Calculated properties

formula	case	theory	remark	total energy relative to the perovskite end members (0.625 BaTiO₃ + 0.375 BaSnO₃) [meV per formula unit]
perovskite BaTiO3 with 3 Sn for Ti in 8 formula units	one quasi-random cell, stress-free	PBEsol	not checked against measurements	-2.0